Simulation summary

tetragonal monostrontium ruthenate in I4/mcm, No. 140, +2.4% equibiaxial strain in (100), other strain components zero by DFT-PBEsol => net magnetic moment μ 0.4 μB/atom; vs measured: unstrained SrRuO3 (Pnma): saturation moment per atom = 0.32 μB